* VMnAlC (P-6m2): PBE formation energy -0.37 eV/atom
* LaCu2Pt3 (Cmmm, orthorhombic): PBEsol formation energy -0.62 eV/atom
* Sn2Ge3Se2Te2S (Cm, monoclinic): SevenNet-l3i5 (machine-learned potential) formation energy -0.24 eV/atom
* ZrSiN2O (Cm, monoclinic): PBEsol formation energy -1.83 eV/atom
* RuNi3 (Pmmn, orthorhombic): PET-OMat-S (machine-learned potential) formation energy 0.11 eV/atom
* ordered MoSe1.5Te0.5, nanosheet: r2SCAN formation energy -0.62 eV/atom
* Fe4Pt5Ni7 (Cmm2): r2SCAN+rVV10 (remark: doubtful: it includes the strain energy of another functional's geometry) formation energy -0.23 eV/atom
* Li3Mg5 (Im-3m, cubic): PBE formation energy -0.05 eV/atom
* orthorhombic PdGe: PBEsol formation energy -0.52 eV/atom
* bulk Janus 3R-MoSSe, nanosheet, 1 layer: r2SCAN (remark: doubtful: it includes the strain energy of another functional's geometry) formation energy -0.86 eV/atom
* ordered Rb0.75Na0.25H (Pm-3m, cubic): PET-MAD-S 1.6+D3(BJ) (machine-learned potential) formation energy -0.21 eV/atom
* LiGaS2 (P3m1, trigonal): PBE (remark: doubtful: it includes the strain energy of another functional's geometry) formation energy -0.91 eV/atom